First-principles data

crystal	symmetry	system	functional	remark	result
the gas-phase ion-pair formation e⁻ + W(CO)(N2) → W(N2)⁻ + CO⁺ + e⁻	-	-	r2SCAN-D4//ωB97X-D3(BJ)	not checked against measurements; a ground state's spin is unsure	0 K thermochemical threshold energy 14.63 eV
α-cristobalite SiO2(101) with 4.9 NH2 per nm²	-	reaction N-H* + SiH3(NiPr2) → N-SiH3* + HNiPr2 (first ligand exchange), 1.63 nm² cell	transition-state theory on HSE06-D3(BJ)//r2SCAN+rVV10	r2SCAN+rVV10 missed its lab check on barriers; the surface is metastable, as it has a lower form	log10 k for the surface reaction of the adsorbed reactant (k in s⁻¹, 100 °C) -4.7; log10 k for the surface reaction of the adsorbed reactant (k in s⁻¹, 200 °C) -1.2; log10 k for the surface reaction of the adsorbed reactant (k in s⁻¹, 300 °C) 1.1; log10 k for the surface reaction of the adsorbed reactant (k in s⁻¹, 400 °C) 2.7
elemental ruthenium	P63/mmc, hexagonal	freestanding 0.64-nm-thick (0001)-oriented thin film, 3-atomic-layer film with current flowing along [1-100] at 300 K	PBEsol + non-self-consistent spin-orbit coupling on rescaled r2SCAN geometries	not checked against measurements	width-normalized ballistic conductance 13.3 G₀/nm; G_ballistic/A 1.62 ×10¹⁵ S/m²; ratio of ballistic conductance per cross-sectional area to that of the bulk 1.15; σ/σ_bulk (same constant τ) 0.982
amorphous oxide of In and Zn in the atomic ratio 1:3	-	interstitial H (charge 0; as H on metal; nearest metals Zn at 1.8 Å, Zn at 1.8 Å, Zn at 2.4 Å, Zn at 3.0 Å and Zn at 3.1 Å)	LAK on r2SCAN geometries	not checked against measurements; a learned potential made the glass; the structure isn't a minimum in HSE06; this form is never the stable one in HSE06	rms width of the whole ESR spectrum from In, Ga and H hyperfine coupling 13.1 mT; rms width of the whole ESR spectrum from In, Ga and H hyperfine coupling with the dominant nucleus omitted 5.3 mT; spin delocalization (participation ratio, fraction of the ~150-atom cell) 0.058
N_O defect in a-Ga-Zn-O (Ga/Zn = 1/2)	-	charge state 0, bond lengths N–Ga 1.91 and 1.91 Å, N–Zn 1.96 Å	DFT (r2SCAN)	a learned potential made the glass	Bader partial charge on that nitrogen -1.20 e
H2_ad → 2 H_ad on Mo(110) with a preadsorbed O layer of 10.7 atoms nm⁻²	-	1.12 nm² of surface per periodic cell	rev-vdW-DF2	this method missed its lab check on clean surfaces' barriers; the layer rearranges into a lower form than its reference; the layer has a lower arrangement that the search missed	reverse barrier height, Eb,rev, from products at infinite separation on the surface 0.88 eV
a-InGaZnO (In:Ga:Zn = 1:3:6)	-	Zn atom (bonded to 5 O at 1.98 to 2.47 Å), quenched structure 4, no defects	DFT (r2SCAN)	such values missed their lab check; a learned potential made the glass	zinc-67 quadrupolar coupling C_Q -13.5 MHz; quadrupolar asymmetry 0.31
acetic acid adsorbed on Si(100)-(2×1), with one OH and one H on each dimer, and every OH on the same side of the row	-	coverage 0.85 per nm², reacted: 1 of its O on 1 Si, 1 of its C on 1 Si, inserted into a surface bond, and in the surface 1 Si-Si bond opened	RPBE-D3//r2SCAN+rVV10	not checked against measurements; other products may be lower	reactive adsorption energy from the gas (negative if exothermic) -0.50 eV
an intermediate of the gas-phase ligand exchange NbBr5 + Al(CH3)3 → Nb(CH3)Br4 + Al(CH3)2Br	-	singlet, with both the old and the new bonds	r2SCAN-D4//ωB97X-D3(BJ)	not checked against measurements	relative enthalpy at 298 K (vs. separated reactants) -63.4 kJ/mol
EtNH2 adsorbed on TiN(111), with a full layer of NH in the places of the next N	-	coverage 1.08 × 10¹⁴ cm⁻², molecular state	r2SCAN+rVV10	an idealized termination	adsorption-induced deformation energy of the surface 0.04 eV; deformation energy of the adsorbate 0.00 eV; interaction energy of the deformed adsorbate and surface -0.44 eV; Ec^nl contribution to E_ads -0.24 eV
low-density amorphous structure of InGaZnO4 at 5.24 grams per cubic centimetre	-	O atom (neighbours Ga at 1.86 Å (which has 3 O), Ga at 1.88 Å (4 O), In at 2.24 Å (6 O); 3.08 Å from the defect) at an O vacancy (charge +1; the missing O was bonded to 1 Ga and 2 Zn; nearest metals Ga at 1.9 Å, Zn at 2.3 Å, Zn at 2.3 Å, Zn at 3.1 Å and In at 3.7 Å)	HSE06 on r2SCAN geometries	a learned potential made the glass; this form is never the stable one in HSE06	site-projected s spin magnetisation (PAW sphere) 0.010 electrons; l = 1 projected spin population in the atom's PAW augmentation sphere 0.041 electrons
shorted capacitor of monoclinic (P21/c) Hf0.5Zr0.5O2 (001) between Si-ended CoSi2(001) electrodes	-	8 cation planes thick, ordered alloy, clamped to the polar phase's lattice, twofold axis a along the polar phase's long axis, fluorite-type CoSi2 strained to fit the film, abrupt single-domain model	RPBE on r2SCAN+rVV10 geometries	not checked against measurements; the electrode is strained by up to 5.1%	out-of-plane electric field strength in the film 0.0 MV/cm